First-principles data

DFT (PBEsol) run on ordered Hg0.4Zn0.6S0.8Se0.2(11-20) (R3m), 5.9 Å film finished: γ_surf = 0.34 J/m²
r2SCAN meta-GGA run on TiTaRu2 (P4/mmm), (110) surface, 6.5 Å film finished: WF = 4.63 eV
DFT (PBEsol) run on beta-dimagnesium diphosphate finished: cell parameter a = 6.447 Å, cell parameter along the b axis = 8.302 Å, c = 4.511 Å
r2SCAN+rVV10 run on Zr2CSn MAX phase (P63/mmc), substitutional Si impurity at the C site (SiC), 1 in 8 (remark: doubtful: it includes the strain energy of another functional's geometry) finished: substitutional energy = 2.33 eV
HSE06 hybrid DFT run on Bi2 Mn1 Se2 Te2 (R-3m), nanosheet, 2 layers finished: largest local magnetic moment (spin contribution) = 4.429 μB
HSE03 run on CrSBr, sheet finished: ionization potential (IP) = 6.87 eV
PW91 run on Ni1 Pt1 Si1(11-20) (P3m1), 7.8 Å film finished: density of states N(E) averaged over approximately EF ± 0.2 eV = 0.564 states/eV per atom
r2SCAN meta-GGA run on ordered In0.5Ga0.5N (Cm) finished: mh* (harmonic average over directions) = 0.273 mₑ
r2SCAN+SOC run on B6 Ti1 W2 (R-3m), neutral W antisite on the Ti site (WTi), 36-atom cell, from the pure elements (remark: doubtful: it includes the strain energy of another functional's geometry) finished: formation enthalpy = 3.76 eV
r2SCAN meta-GGA run on La1 Si8 Sr3 (R32), substitutional Ga impurity at the Si site (GaSi) (site 1 of 2), 1 in 16 finished: substitutional energy = -0.39 eV
DFT-LDA run on CdZnO2 (P4/mmm), neutral Zn-on-Cd antisite, 32-atom cell, from the pure elements (remark: doubtful: it includes the strain energy of another functional's geometry) finished: formation enthalpy = -0.96 eV
r2SCAN meta-GGA run on C1 Ge2 Si7 (P1), substitutional Al impurity at the Ge site (AlGe) (site 2 of 2), 1 in 8 finished: substitutional energy = 0.82 eV
r2SCAN meta-GGA run on NiAs-type IrSn(10-10) (P63/mmc), 13.8 Å film finished: WF = 4.47 eV
r2SCAN+D3(BJ)-ATM run on ordered Cd0.6Hg0.4S0.6Se0.4(11-20) (R3m), 4.3 Å film finished: conduction band minimum below the vacuum level = 3.96 eV
r2SCAN meta-GGA run on pyrochlore yttrium zirconate finished: computed band-gap energy = 3.38 eV
DFT (PBE) run on Ti4O5 (I4/m) finished: cell parameter a = 6.635 Å, c = 4.173 Å, density ρ = 4.906 g/cm^3, average nearest-neighbor distance = 2.046 Å, closest atom–atom distance = 2.014 Å; vs measured: a = 6.632, c = 4.156 Å (tetragonal, phase stable below 720 C, X-ray diffraction)